Simulation summary

Within r2SCAN with HSE06 band edges, Zn-site Pb (Pb_Zn) in zinc-blende SeZn (F4̄3m) (remark: spin-orbit coupling matters here, and is left out; the host's gap may be too narrow) is found to have a (+1/+2) CTL above the VBM of 0.36 eV, a (+1/+2) CTL below the CBM of 2.06 eV, a (0/+1) CTL above the VBM of 0.96 eV and a (0/+1) CTL below the CBM of 1.46 eV.

Ga-site Zn next to a P vacancy (Zn_Ga–V_P) in cubic GaP (lowest-energy configuration for each charge state) was studied in HSE06 hybrid DFT (remark: not checked against measurements), where its (0/+2) CTL above the VBM equals 0.50 eV, its rate of change with pressure of ET − EV for the (+2/0) level equals -82 meV/GPa and its pressure dependence of the (+2/0) level depth below EC, d(EC − ET)/dP equals 62 meV/GPa.

Al-site Re (Re_Al) in rhombohedral AlLaO₃ was studied in DD-RSH-CAM (remark: spin-orbit coupling matters here, and is left out; less sure for a partly filled d or f shell; r2SCAN misplaces the host's 4f levels; the host's gap may be too wide), where its (0/+1) CTL above the VBM equals 5.05 eV, its (0/+1) CTL below the CBM equals 1.37 eV, its (-1/0) CTL above the VBM equals 5.54 eV, its (-1/0) CTL below the CBM equals 0.88 eV, its (-2/-1) CTL above the VBM equals 5.87 eV and its (-2/-1) CTL below the CBM equals 0.54 eV.

Within DD-RSH-CAM, B-site Pb (Pb_B) in Al₇BN₈ (Cm) (ordered phase of the alloy) (remark: spin-orbit coupling matters here, and is left out; a charge may not be stable; this method missed its lab check) is found to have a (0/+1) CTL above the VBM of 3.43 eV, a (0/+1) CTL below the CBM of 2.46 eV, a (-1/0) CTL above the VBM of 3.49 eV and a (-1/0) CTL below the CBM of 2.40 eV.

Si-site Mg next to C-site P (Mg_Si–P_C) in 4H-CSi (lowest-energy configuration for each charge state) was studied in r2SCAN meta-GGA (remark: the spin is unsure; not checked against measurements), where its (0/+1) CTL above the VBM equals 0.26 eV, its rate of change with pressure of ET − EV for the (+1/0) level equals 1 meV/GPa and its pressure dependence of the (+1/0) level depth below EC, d(EC − ET)/dP equals 1 meV/GPa.

Within HSE06 hybrid DFT, Nb on Ga's site in GaAl3P4 (P-43m) (an ordered alloy) (remark: less sure for a partly filled d or f shell) is found to have a (0/+1) CTL above the VBM of 0.90 eV and a (0/+1) CTL below the CBM of 1.40 eV.

Within r2SCAN+rVV10 with HSE06 band edges, Mg-site Ge (Ge_Mg) in ordered Mg₀.₇₅Cd₀.₂₅Te (P4̄3m) (ordered phase of the alloy) (remark: spin-orbit coupling matters here, and is left out; the host's gap may be too narrow) is found to have a (+1/+2) CTL above the VBM of 0.68 eV, a (+1/+2) CTL below the CBM of 2.07 eV, a (0/+1) CTL above the VBM of 1.14 eV and a (0/+1) CTL below the CBM of 1.62 eV.

Si on Al's site next to a vacancy of N in wurtzite AlN (P63mc) (net spin 0 μB at charge -2 and 1 μB at charge -3) was studied in HSE06 hybrid DFT (remark: one charge is never the lowest (negative U)), where its (-3/-2) CTL above the VBM equals 5.13 eV and its (-3/-2) CTL below the CBM equals 0.46 eV.

Within r2SCAN meta-GGA, Zr-site Pb (Pb_Zr) in monoclinic O₂Zr (P2₁/c) (M_tot = 0 μ_B at q = 0, M_tot = 1 μ_B at q = -1) (remark: one charge is never the lowest (negative U); this method missed its lab check) is found to have a (-1/0) CTL above the VBM of 2.48 eV and a (-1/0) CTL below the CBM of 1.67 eV.

an adatom of Ni on free-standing monolayer WSe2 (2H) under 4% biaxial tension was studied in rev-vdW-DF2 (remark: the same atoms are lower as another defect; such values missed their lab check), where its (0/+1) CTL above the VBM equals -0.21 eV, its (0/+1) CTL below the CBM equals 1.31 eV and its charge-state transition energy E(+1/0) on the absolute vacuum scale equals -5.64 eV.

S on a lattice site next to a native C interstitial (S_C–Cᵢ) in C (Fd3̄m) (lowest-energy configuration for each charge state) was studied in DD-r2SCAN, where its (+1/+2) CTL above the VBM equals 0.49 eV, its rate of change with pressure of ET − EV for the (+2/+1) level equals 0 meV/GPa and its pressure dependence of the (+2/+1) level depth below EC, d(EC − ET)/dP equals 5 meV/GPa.

Within r2SCAN with HSE06 band edges, Be-site Sc (Sc_Be) in bromellite (BeO) (remark: less sure for a partly filled d or f shell; the host's gap may be too narrow; this method missed its lab check) is found to have a (0/+1) CTL above the VBM of 6.99 eV, a (0/+1) CTL below the CBM of 2.58 eV, a (-1/0) CTL above the VBM of 8.53 eV and a (-1/0) CTL below the CBM of 1.04 eV.

Within r2SCAN with HSE06 band edges, Pd in an interstitial position (Pdᵢ) in ordered Hf₀.₅Zr₀.₅O₂ (P1̄) (ordered phase of the alloy) (remark: a lower state may be missing; less sure for a partly filled d or f shell; a charge may not be stable; the host's gap may be too narrow) is found to have a (+1/+2) CTL above the VBM of 2.99 eV, a (+1/+2) CTL below the CBM of 2.39 eV, a (0/+1) CTL above the VBM of 3.01 eV and a (0/+1) CTL below the CBM of 2.37 eV.

Within DD-r2SCAN, C on Al's site next to Ge on Al's site in alpha-Al2O3 (R-3c) (in its lowest form at each charge) (remark: not checked against measurements) is found to have a (+1/+2) CTL above the VBM of 5.29 eV, a rate of change with pressure of ET − EV for the (+2/+1) level of -17 meV/GPa and a pressure dependence of the (+2/+1) level depth below EC, d(EC − ET)/dP of 68 meV/GPa.

Fe on Zr's site in free-standing monolayer 1T-ZrS2 was studied in dielectric-dependent range-separated hybrid r2SCAN (remark: one charge is never the lowest in HSE06 (negative U); such values missed their lab check), where its (0/+1) CTL above the VBM equals 0.85 eV, its (0/+1) CTL below the CBM equals 2.01 eV, its charge-state transition energy E(+1/0) on the absolute vacuum scale equals -6.65 eV, its (-1/0) CTL above the VBM equals 1.02 eV, its (-1/0) CTL below the CBM equals 1.84 eV and its charge-state transition energy E(0/-1) on the absolute vacuum scale equals -6.49 eV.

Mg-site Nb (Nb_Mg) in ordered Mg₀.₅Zn₀.₅Se (P4̄m2) (ordered phase of the alloy) was studied in G₀W₀@r2SCAN + r2SCAN+rVV10 relaxation energies (remark: less sure for a partly filled d or f shell; a charge may not be stable; an unsure finite-size correction; the host's gap may be too narrow; not converged with the cell's size; not checked against measurements), where its (+2/+3) CTL above the VBM equals 0.60 eV.